1. MgSO4 (magnesium sulfate) [Cmcm]: HSE06 hybrid DFT calculated lowest direct bandgap 7.93 eV
2. AlCr4Te8 [F-43m]: HSE06 hybrid DFT calculated energy gap 0.00 eV
3. Zr2Al [I4/mcm], (312) surface: r2SCAN meta-GGA surface energy σ 1.83 J m-2
4. Al2NNb3 [P4132], (221) facet: the study of adsorption in BEEF-vdW (on RPBE's structures) BEEF-vdW error estimate for E_ads(H) 0.09 eV